Cu(111) slab with a single As-for-Cu substitution at 4.1 Å depth by RPBE on rescaled rev-vdW-DF2 geometries (remark: the same calculation in rev-vdW-DF2 missed its lab check on pure metals) → substitutional impurity formation energy (μ_As set by gaseous AsH3 minus 3/2 H2, μ_Cu by bulk solid Cu) -0.11 eV
bare Ru(0001), reaction [C4H9S]* + Hf(NO3)4 → NO3* + [C4H9S]Hf(NO3)3 at a full inhibitor layer of butanethiol (bound by BuSH → C4H9S* + ½ H2; 5.7 per nm²), 1.57 nm² cell by optB88-vdW//r²SCAN+rVV10 (remark: not checked against measurements; from a constrained structure, not a true saddle; the adsorbed precursor is ionized, so this holds only at about one per cell) → E_a from the adsorbed state 4.12 eV
amorphous InGaZnO4 (cooled at 3 K/ps), O atom (bonded to 3 In and 1 Zn at 1.95 to 2.21 Å), defect-free, quenched sample 5 by LAK on r²SCAN geometries (remark: such values missed their lab check; a learned potential made the glass) → ¹⁷O C_Q -1.73 MHz
bcc W(110) surface with randomly deposited O at a coverage of 7.9 atoms/nm² after annealing, averaged over 2 configurations, surface cell area 114 Å² by PBEsol + Boltzmann transport (remark: the same calculation in r2SCAN missed its lab check) → 1 − p, with p the Fuchs specularity parameter (0 for specular reflection) 0.610, surface-scattering contribution to the resistivity–thickness product per surface, thick-film limit, averaged over current directions 8.19 μΩ cm nm, Δρ·d per surface, thick-film limit, I ∥ [001] 10.48 μΩ cm nm, Δρ·d per surface, thick-film limit, I ∥ [1-10] 5.89 μΩ cm nm
Al(CH3)3 on mono-H-terminated Si(100)-2×1 (one H per dimer atom), molecularly adsorbed at 0.85 per nm² by RPBE-D3//r²SCAN+rVV10 (remark: not checked against measurements) → adsorption energy with respect to half a free trimethylaluminium dimer -0.03 eV
Si substituting for Ti at the asymmetric 82° grain boundary (-1 3 -2)/(-1 0 1) in C54 TiSi2, lowest arrangement found, 2.48 antisite atoms per nm², with a the shortest axis and c the longest by PBEsol + Landauer transport (remark: the same calculation in r2SCAN missed its lab check on pure metals' clean boundaries) → area-normalized resistance 2.25 fΩ m², mean electron reflectivity seen from the (-1 3 -2) grain 58.4 %, mean electron reflectivity seen from the (-1 0 1) grain 59.4 %, area-normalised Landauer conductance, G/A 0.2617 ×10¹⁵ S/m²
the aqueous cleavage of the Zn-O bond of Zn(OH)(H2O)2-OZn(OH)(H2O)2 (a cluster model of an oxide of In, Ga, Zn or Sn, such as IGZO or ITO) by HCl, 3 further explicit waters, etchant at 1 mol/L, its parts already together, a path on which the metal first binds the new group by LC-ωPBE-D3(BJ)/SMD//B3LYP-D4 (remark: this method missed its lab check; the metal has fewer neighbors than in many solids, so may react far more easily than its film; the metal may hold too few waters; ωB97M-V's barriers on metals are below measured ones; forms with a further bridge, which can be much lower, were left out) → Gibbs free energy barrier at 25 °C (largest rise from the reactants or any preceding minimum) 47.5 kJ mol⁻¹, log10 of the per-bond transition state theory rate in s⁻¹ at 25 °C with 1 M preformed etchant complex 4.5
aluminum–tin neutral-atom pair in isolation, lowest-energy electronic solution found, classical scattering integral over the repulsive part of the pair potential, energy as E_CM by scalar-relativistic Hartree-Fock (remark: not checked against measurements; the basis may hold a barely bound electron too tightly) → momentum-transfer cross section at 3000 eV 0.559 Å²
S-doped GaAs (F-43m, 8.1×10²⁰ cm⁻³, 3.7% of As sites substituted), non-SOC calculation, ordered array of neutral impurities, host at its undoped r2SCAN lattice constants by LAK on r²SCAN geometries (remark: not checked against measurements) → conduction band energy at the L point with respect to the CBM in the pristine host 0.272 eV, L-valley energy relative to the conduction band edge (doped minus undoped) 0.150 eV
regular silicon–oxygen bond near the interface of amorphous SiO2 deposited on amorphous InGaZnO4 (model 2), 2.1 Å into the amorphous SiO2 from interface 1, total charge 0, reaction: Si-O + H2 → Si-H + H-O by r²SCAN + harmonic transition-state theory (remark: one path at one site in one model; may include a change elsewhere in the stack; the reactants have a lower arrangement; only H's modes are counted; no tunnelling; not checked against measurements) → ratio of forward rate constants for H and D, k_f(H)/k_f(D), at 125 °C 1.1, ratio of forward rate constants for H and D, k_f(H)/k_f(D), at 400 °C 1.5
ZrN (Fm-3m), randomly placed N vacancies, 5.8 per 100 lattice sites, or 12% of the N sites by GGA-PBEsol → root-mean-square displacement of atoms from their ideal lattice positions 0.04 Å, largest principal strain against the perfect crystal at equal volume (in any cell, uncertain by up to 2 points) 0.2 %
elementary step CHCHC(C)O* + O* → CCHC(C)O* + OH* on Mo(321) by rev-vdW-DF2 → transition-state C–H bond length for the bond being broken 1.55 Å, r(H···O) of the newly forming bond in the transition structure 1.25 Å, abs(ν_imag) at the TS, rigid slab 1506 cm-1, net adsorbate charge at the transition state from Bader analysis -3.21 e, ZPE correction to E_a,fwd -0.12 eV
gaseous IrF3, name: iridium trifluoride by CCSD(T)//ωB97X-D3(BJ) (remark: not checked against measurements) → vertical IP 11.19 eV, electron affinity at the fixed neutral geometry 2.56 eV
YIrSi3 (I4mm), r2SCAN structure by HSE → ρλ along the a axis at constant λ 22.5 ×10⁻¹⁶ Ω m², ρ₀λ product along c (constant mean free path approximation) 18.7 ×10⁻¹⁶ Ω m², ρ·λ (constant-MFP model, with ρ taken as 3/Tr σ) 21.1 ×10⁻¹⁶ Ω m²
gas-phase elimination of atomic bromine from GaBr2I⁺ yielding GaBrI⁺ by ωB97M-V//ωB97X-D3(BJ) (remark: not checked against measurements) → D(0 K) 1.16 eV
amorphous InGaZnO_x (In/Ga/Zn molar ratio 5/1/3), O atom (bonded to 2 In and 2 Zn; to 1 In and 2 Zn without the defect; 2.61 Å from the defect) at an O vacancy holding one H (charge +1; as H on metal; the missing O was bonded to 3 In and 1 Zn; nearest metals Zn at 1.6 Å, In at 2.1 Å, In at 2.6 Å, Zn at 3.0 Å and In at 3.0 Å) by r²SCAN (remark: such values missed their lab check; a learned potential made the glass) → ¹⁷O C_Q -2.18 MHz, asymmetry parameter η of the electric field gradient tensor 0.64